Simulation summary

Compound & Symmetry & Case & Method & Remark & Result & lab value \\
\hline
ZnCdMgS$_{3}$ & R3m, #160 & - & hybrid DFT (HSE06) & - & theoretical lowest direct band-gap energy E$_{dir}$ 2.873 eV & - \\
gallium oxide & Pnma, #62 & cell parameters taken from Sc$_{2}$O$_{3}$ & DFT (PBEsol) & doubtful: the cells may differ in a second way, such as a distortion that only some of them made, so their differences needn't come from the stated change & theoretical lowest direct band-gap energy E$_{dir}$ 1.065 eV & unstrained Ga2O3 (β, C2/m): smallest direct gap = 4.9 eV (ARPES) \\
SnTiSSe$_{3}$ & P3m1, #156 & at p = 1.5 GPa & r2SCAN+rVV10 & - & theoretical lowest direct band-gap energy E$_{dir}$ 0.475 eV & - \\
InGa4P2As3 & R3m & +1.2% biaxial strain in the (0001) plane & r2SCANh & - & theoretical lowest direct band-gap energy E$_{dir}$ 1.428 eV; strain-induced change in total energy 3.475 meV/atom; mean in-plane stress σ$_{∥}$ (positive = tensile) 2.003 GPa & - \\
Sn$_{3}$Zr$_{2}$S$_{7}$Se$_{3}$ & P3m1, #156 & - & DFT-LDA & - & theoretical lowest direct band-gap energy E$_{dir}$ 1.002 eV & - \\
SnZnS2 & R3m & -0.75% biaxial strain in the (0001) plane & hybrid DFT (HSE06) & - & theoretical lowest direct band-gap energy E$_{dir}$ 1.912 eV & - \\
ordered MgS$_{0.25}$Se$_{0.75}$ & Pm$\bar{3}$m, #221 & at p = 12 GPa & hybrid DFT (HSE06) & - & theoretical lowest direct band-gap energy E$_{dir}$ 3.063 eV & - \\
Zn$_{2}$HgMgTe$_{4}$ & R3m, #160 & - & hybrid DFT (HSE06) & - & theoretical lowest direct band-gap energy E$_{dir}$ 1.290 eV & - \\